Simulation summary

Crystal  Symmetry  Theory  Incompressibility [GPa]
CsRbCaFI3  Imm2  PET-MAD-S 1.6 (machine-learned potential)  17
rhombohedral GeHfO3  No. 160  DFT-PBEsol  129
Ba3STe2  I4/mmm  DFT-PBEsol  35
ScZr2PdCu2Al3  Amm2  DFT-PBEsol  128